{"compound": "pristine Si(100) in the p(2×2) asymmetric-dimer structure", "system": "band of the Si-O stretch of O bonded to Mo and Si (mixed with the Mo-O stretch of O bonded to Mo and Si; one mode per cell) at the reacting site after the step MoO2Cl2 → MoO2Cl* + Cl*, 1.2 nm² cell", "method": "r2SCAN+rVV10", "remark": "the product may have lower forms", "mean length of the stretching bonds [Å]": 1.676, "Cartesian force constant between the bond's two atoms (along the bond) [eV/Å²]": 18.5, "share of the named motion in the band [%]": 78}
{"compound": "Q³ α-cristobalite SiO₂(101) surface (4.9 SiOH nm⁻²)", "system": "band of the Si-O stretch of OH bonded to Si (mixed with the bend of OH bonded to Si; motion of the slab's own bonds; 5 modes per cell) at the reacting site before the step O-H* + HfCl4 → O-HfCl3* + HCl, 1.6 nm² cell", "method": "r2SCAN+rVV10", "mean length of the stretching bonds [Å]": 1.630, "Cartesian force constant between the bond's two atoms (along the bond) [eV/Å²]": 26.3, "share of the named motion in the band [%]": 50}
{"compound": "β-Si₃N₄(0001) with NH₂ and NH coverages of 6.0 and 6.0 nm⁻²", "system": "band of the antisymmetric N-H stretch of NH2 bonded to Si (one mode per cell) at the reacting site before the step N-HfCl3* + NH3 → N-HfCl2(NH2)* + HCl (earlier: HfCl4 binds at N-H and loses Cl as HCl), 1.5 nm² cell", "method": "r2SCAN+rVV10", "mean length of the stretching bonds [Å]": 1.008, "Cartesian force constant between the bond's two atoms (along the bond) [eV/Å²]": 43.1}